Cmc21 WP2(010) on Pnna BiTaO4(110); r²SCAN+rVV10; shortest interatomic distance across the interface: 1.58 Å; dipole potential step across the interface: 1.00 eV